DFT results

1. ordered Mg0.75Zn0.25O (space group No. 221), Ga_{Mg}, on 1 of 12 sublattice sites: r2SCAN meta-GGA substitution energy 4.88 eV
2. Ga2NP (space group No. 156), S_{P}, on 1 of 9 sublattice sites: PET-MAD-S 1.6 (machine-learned potential) substitution energy -1.00 eV
3. sodium cuprate(III) (NaCuO2) (space group No. 12), Mg_{Na}, on 1 of 12 sublattice sites: r2SCAN meta-GGA substitution energy -2.01 eV
4. rock-salt lead telluride (space group No. 225), P_{Te}, on 1 of 16 sublattice sites: revTPSS (remark: doubtful: it includes the strain energy of another functional's geometry) substitution energy 1.56 eV
5. ZrTi2CN2 (space group No. 107), P_{N} (next to 2 Ti and 4 Zr), on 1 of 10 sublattice sites: DFT-LDA (remark: doubtful: it includes the strain energy of another functional's geometry) substitution energy 5.09 eV
6. 2H-molybdenum diselenide (space group No. 194), Sb_{Mo}, 1-in-8 doping, with +3% equibiaxial strain parallel to (0001): DFT-LDA (remark: doubtful: it includes the strain energy of another functional's geometry) substitution energy 4.10 eV
7. Cu2LaGe2 (space group No. 139), Zn_{Ge}, on 1 of 10 sublattice sites: PET-MAD-S 1.6 (machine-learned potential) substitution energy 0.67 eV
8. Sn2CGe (space group No. 156), Bi_{Ge}, on 1 of 9 sublattice sites: PET-OMat-S (machine-learned potential) substitution energy 1.04 eV
9. LiInTi2O6 (space group R3), Sn substituting for In, 1 in 4: PET-OMat-S (machine-learned potential) substitution energy 0.42 eV
10. rhombohedral Sb (space group R-3m), As substituting for Sb, 1 in 32: PET-MAD-S 1.6 (machine-learned potential) substitution energy 0.11 eV
11. willemite-II silicon nitride, O_{N}, on 1 of 16 sublattice sites: RPBE (remark: doubtful: it includes the strain energy of another functional's geometry) substitution energy 1.15 eV
12. ordered Sn0.2Si0.8C (space group No. 160), Bi_{Si} (site 3 of 4), on 1 of 16 sublattice sites: DFT (PBE) (remark: doubtful: it includes the strain energy of another functional's geometry) substitution energy 5.29 eV